## wurtz-stannite Cu2MnS4Si, neutral antisite Si on the Cu sublattice, supercell size: 32 atoms
r2SCAN50 results
calculated widest DOS gap near the Fermi level EF: 4.275 eV
calculated energy of the lowest unoccupied state relative to the highest occupied state: 4.275 eV
total magnetization of the cell: 19 Bohr magnetons
largest local magnetic moment (spin contribution): 4.592 Bohr magnetons